Compound	Space group	Theory	Result
SrIrO4	Cmc2_1, No. 36	r2SCAN meta-GGA	number of electrons in occupied 5d states per Ir atom 6.1; VBM-referenced center of mass of the occupied Ir 5d partial DOS -5.19 eV; number of electrons in occupied 2p states per O atom 4.9; VBM-referenced center of mass of the occupied O 2p partial DOS -3.14 eV
Ba5Sb2O2	C2/m	r2SCAN+rVV10	number of electrons in occupied 5p states per Ba atom 5.9; VBM-referenced center of mass of the occupied Ba 5p partial DOS -13.01 eV; number of electrons in occupied 5s states per Sb atom 1.8; VBM-referenced center of mass of the occupied Sb 5s partial DOS -7.54 eV; number of electrons in occupied 5p states per Sb atom 4.8; VBM-referenced center of mass of the occupied Sb 5p partial DOS -0.70 eV
Ti3Ir4Al8	Fm-3m, No. 225	r2SCAN meta-GGA	number of electrons in occupied 3d states per Ti atom 2.9; occupied Ti 3d band center relative to the Fermi level -2.08 eV; number of electrons in occupied 5d states per Ir atom 8.1; occupied Ir 5d band center relative to the Fermi level -3.69 eV; number of electrons in occupied 3p states per Al atom 2.2; occupied Al 3p band center relative to the Fermi level -4.19 eV
Sc2RhPtAl4	Amm2, No. 38	r2SCAN meta-GGA	number of electrons in occupied 3d states per Sc atom 1.8; occupied Sc 3d band center relative to the Fermi level -2.04 eV; number of electrons in occupied 4d states per Rh atom 8.5; occupied Rh 4d band center relative to the Fermi level -2.90 eV; number of electrons in occupied 5d states per Pt atom 9.0; occupied Pt 5d band center relative to the Fermi level -4.31 eV
Mo2NiRh6	C2/m	r2SCAN meta-GGA	number of electrons in occupied 4d states per Mo atom 5.1; occupied Mo 4d band center relative to the Fermi level -3.15 eV; number of electrons in occupied 3d states per Ni atom 8.8; occupied Ni 3d band center relative to the Fermi level -1.82 eV; number of electrons in occupied 4d states per Rh atom 8.2; occupied Rh 4d band center relative to the Fermi level -3.12 eV
Y8Pt3PTe4	R-3m, No. 166	r2SCAN+rVV10	number of electrons in occupied 5s states per Te atom 1.7; occupied Te 5s band center relative to the Fermi level -12.05 eV; number of electrons in occupied 5p states per Te atom 4.6; occupied Te 5p band center relative to the Fermi level -3.62 eV
CaLaFeSnO6	Pc, No. 7	r2SCAN+U	number of electrons in occupied 5d states per La atom 1.2; VBM-referenced center of mass of the occupied La 5d partial DOS -2.71 eV; number of electrons in occupied 4f states per La atom 0.2; VBM-referenced center of mass of the occupied La 4f partial DOS -1.82 eV; number of electrons in occupied 3d states per Fe atom 5.6; VBM-referenced center of mass of the occupied Fe 3d partial DOS -5.55 eV
La4Ti3O8S4	C2, No. 5	r2SCAN meta-GGA	number of electrons in occupied 5d states per La atom 1.4; VBM-referenced center of mass of the occupied La 5d partial DOS -3.11 eV; number of electrons in occupied 4f states per La atom 0.2; VBM-referenced center of mass of the occupied La 4f partial DOS -1.98 eV; number of electrons in occupied 3d states per Ti atom 2.1; VBM-referenced center of mass of the occupied Ti 3d partial DOS -3.87 eV
YPtAl3	P2_1/m, No. 11	r2SCAN meta-GGA	number of electrons in occupied 4d states per Y atom 2.2; occupied Y 4d band center relative to the Fermi level -2.10 eV; number of electrons in occupied 5d states per Pt atom 9.0; occupied Pt 5d band center relative to the Fermi level -4.56 eV; number of electrons in occupied 3p states per Al atom 2.2; occupied Al 3p band center relative to the Fermi level -3.53 eV
ordered RbI0.25Br0.75	I4/mmm, No. 139	r2SCAN+rVV10	number of electrons in occupied 4p states per Rb atom 6.0; VBM-referenced center of mass of the occupied Rb 4p partial DOS -8.99 eV; number of electrons in occupied 5p states per I atom 5.7; VBM-referenced center of mass of the occupied I 5p partial DOS -0.29 eV; number of electrons in occupied 4p states per Br atom 5.8; VBM-referenced center of mass of the occupied Br 4p partial DOS -0.56 eV
Sc4BiP2	Cmcm, No. 63	r2SCAN meta-GGA	number of electrons in occupied 3d states per Sc atom 1.9; occupied Sc 3d band center relative to the Fermi level -2.21 eV; number of electrons in occupied 6s states per Bi atom 1.7; occupied Bi 6s band center relative to the Fermi level -11.31 eV; number of electrons in occupied 6p states per Bi atom 4.0; occupied Bi 6p band center relative to the Fermi level -2.84 eV
Fe4Pd5Pt2	C2/m, No. 12	r2SCAN meta-GGA	number of electrons in occupied 3d states per Fe atom 6.5; occupied Fe 3d band center relative to the Fermi level -3.59 eV; number of electrons in occupied 4d states per Pd atom 9.3; occupied Pd 4d band center relative to the Fermi level -3.17 eV; number of electrons in occupied 5d states per Pt atom 9.0; occupied Pt 5d band center relative to the Fermi level -3.54 eV
C18H12N2O4Zn	P-1, No. 2	r2SCAN+rVV10	number of electrons in occupied 2p states per N atom 3.6; VBM-referenced center of mass of the occupied N 2p partial DOS -4.40 eV; number of electrons in occupied 1s states per H atom 0.7; VBM-referenced center of mass of the occupied H 1s partial DOS -5.82 eV; number of electrons in occupied 3d states per Zn atom 10; VBM-referenced center of mass of the occupied Zn 3d partial DOS -3.92 eV
La3NpO4Cl4	P4mm, No. 99	r2SCAN+U	number of electrons in occupied 5f states per Np atom 4.2; VBM-referenced center of mass of the occupied Np 5f partial DOS -0.38 eV; number of electrons in occupied 2p states per O atom 4.7; VBM-referenced center of mass of the occupied O 2p partial DOS -3.82 eV; number of electrons in occupied 3p states per Cl atom 5.4; VBM-referenced center of mass of the occupied Cl 3p partial DOS -4.55 eV
ordered Ba0.25Sr0.75SnO3	Pm, No. 6	r2SCAN meta-GGA	number of electrons in occupied 5p states per Ba atom 5.9; VBM-referenced center of mass of the occupied Ba 5p partial DOS -9.98 eV; number of electrons in occupied 5s states per Sn atom 0.6; VBM-referenced center of mass of the occupied Sn 5s partial DOS -6.55 eV; number of electrons in occupied 5p states per Sn atom 0.9; VBM-referenced center of mass of the occupied Sn 5p partial DOS -3.69 eV
Ta3Nb4Mo	P4/mmm, No. 123	r2SCAN meta-GGA	number of electrons in occupied 5d states per Ta atom 3.9; occupied Ta 5d band center relative to the Fermi level -1.66 eV; number of electrons in occupied 4d states per Nb atom 4.3; occupied Nb 4d band center relative to the Fermi level -1.78 eV; number of electrons in occupied 4d states per Mo atom 5.3; occupied Mo 4d band center relative to the Fermi level -1.86 eV
FeIn2SnO6	P1, No. 1	r2SCAN+U	number of electrons in occupied 5s states per Sn atom 0.7; VBM-referenced center of mass of the occupied Sn 5s partial DOS -7.89 eV; number of electrons in occupied 5p states per Sn atom 0.9; VBM-referenced center of mass of the occupied Sn 5p partial DOS -5.32 eV; number of electrons in occupied 2p states per O atom 5.0; VBM-referenced center of mass of the occupied O 2p partial DOS -3.91 eV
Ca2ZrPt4Ga3	P-4m2	r2SCAN meta-GGA	number of electrons in occupied 4p states per Ga atom 2.5; occupied Ga 4p band center relative to the Fermi level -3.31 eV
Sr3Pt8In	R3m, No. 160	r2SCAN meta-GGA	number of electrons in occupied 5d states per Pt atom 9.1; occupied Pt 5d band center relative to the Fermi level -3.18 eV; number of electrons in occupied 5s states per In atom 1.6; occupied In 5s band center relative to the Fermi level -4.94 eV; number of electrons in occupied 5p states per In atom 1.9; occupied In 5p band center relative to the Fermi level -3.93 eV
Y6CuAl5	Cmmm, No. 65	r2SCAN meta-GGA	number of electrons in occupied 4d states per Y atom 2.2; occupied Y 4d band center relative to the Fermi level -1.97 eV; number of electrons in occupied 3d states per Cu atom 9.7; occupied Cu 3d band center relative to the Fermi level -2.78 eV; number of electrons in occupied 3p states per Al atom 2.2; occupied Al 3p band center relative to the Fermi level -2.04 eV
Ti5Ru4Pd	P4/mmm	r2SCAN meta-GGA	number of electrons in occupied 3d states per Ti atom 2.8; occupied Ti 3d band center relative to the Fermi level -2.78 eV; number of electrons in occupied 4d states per Ru atom 7.4; occupied Ru 4d band center relative to the Fermi level -3.19 eV; number of electrons in occupied 4d states per Pd atom 9.2; occupied Pd 4d band center relative to the Fermi level -4.25 eV
Zr5Al3P	P6_3/mcm, No. 193	r2SCAN meta-GGA	number of electrons in occupied 4d states per Zr atom 3.1; occupied Zr 4d band center relative to the Fermi level -1.67 eV; number of electrons in occupied 3p states per Al atom 2.4; occupied Al 3p band center relative to the Fermi level -1.71 eV; number of electrons in occupied 3p states per P atom 3.5; occupied P 3p band center relative to the Fermi level -3.93 eV
TlCeIn2Cl6	R3, No. 146	r2SCAN+U	number of electrons in occupied 5s states per In atom 1.9; VBM-referenced center of mass of the occupied In 5s partial DOS -2.43 eV; number of electrons in occupied 5p states per In atom 0.7; number of electrons in occupied 3p states per Cl atom 5.4; VBM-referenced center of mass of the occupied Cl 3p partial DOS -3.00 eV
BaAu2Bi2	P4/nmm	r2SCAN+rVV10	number of electrons in occupied 6p states per Bi atom 3.8; occupied Bi 6p band center relative to the Fermi level -3.10 eV
Ni2RhZnC	P4/mmm, No. 123	r2SCAN meta-GGA	number of electrons in occupied 3d states per Ni atom 8.8; occupied Ni 3d band center relative to the Fermi level -2.17 eV; number of electrons in occupied 4d states per Rh atom 8.2; occupied Rh 4d band center relative to the Fermi level -3.33 eV; number of electrons in occupied 3d states per Zn atom 10; occupied Zn 3d band center relative to the Fermi level -7.40 eV
Ce2InBr8	C2/m	r2SCAN+U	number of electrons in occupied 5d states per Ce atom 1.6; number of electrons in occupied 4f states per Ce atom 1.2; VBM-referenced center of mass of the occupied Ce 4f partial DOS -1.20 eV; number of electrons in occupied 5s states per In atom 1.4; VBM-referenced center of mass of the occupied In 5s partial DOS -4.34 eV; number of electrons in occupied 5p states per In atom 1.2
BaPtSn	C2/m, No. 12	r2SCAN meta-GGA	number of electrons in occupied 5p states per Ba atom 6.0; occupied Ba 5p band center relative to the Fermi level -13.99 eV; number of electrons in occupied 5d states per Pt atom 9.2; occupied Pt 5d band center relative to the Fermi level -3.23 eV; number of electrons in occupied 5s states per Sn atom 1.6; occupied Sn 5s band center relative to the Fermi level -7.39 eV
BaSr2S3	P-3m1, No. 164	r2SCAN+rVV10	number of electrons in occupied 5p states per Ba atom 6.0; VBM-referenced center of mass of the occupied Ba 5p partial DOS -11.57 eV; number of electrons in occupied 3p states per S atom 5.5; VBM-referenced center of mass of the occupied S 3p partial DOS -0.98 eV
ordered CaSn0.5Ge0.5	P2_1/m, No. 11	r2SCAN meta-GGA	number of electrons in occupied 5s states per Sn atom 1.6; occupied Sn 5s band center relative to the Fermi level -7.66 eV; number of electrons in occupied 5p states per Sn atom 3.5; occupied Sn 5p band center relative to the Fermi level -2.47 eV; number of electrons in occupied 4s states per Ge atom 1.6; occupied Ge 4s band center relative to the Fermi level -8.60 eV
KB3SeO7	P21/c	r2SCAN meta-GGA	number of electrons in occupied 2p states per O atom 4.9; VBM-referenced center of mass of the occupied O 2p partial DOS -3.12 eV
C3H5ClN4O4	P21/c	r2SCAN+rVV10	number of electrons in occupied 2p states per C atom 2.3; VBM-referenced center of mass of the occupied C 2p partial DOS -5.29 eV; number of electrons in occupied 1s states per H atom 0.6; VBM-referenced center of mass of the occupied H 1s partial DOS -5.58 eV; number of electrons in occupied 2p states per O atom 4.3; VBM-referenced center of mass of the occupied O 2p partial DOS -4.32 eV
CrSi2-type HfSn2	-	r2SCAN meta-GGA	number of electrons in occupied 5d states per Hf atom 3.2; occupied Hf 5d band center relative to the Fermi level -1.97 eV; number of electrons in occupied 5s states per Sn atom 1.4; occupied Sn 5s band center relative to the Fermi level -7.30 eV; number of electrons in occupied 5p states per Sn atom 2.7; occupied Sn 5p band center relative to the Fermi level -3.24 eV